DFT results

HSEsol gives MnFePt₆Ni [Fmm2] (remark: doubtful: it includes the strain energy of another functional's geometry) an energy of mixing from Mn2Pt6Ni and Fe2Pt6Ni in the Fmmm structure of -3.011 meV/atom.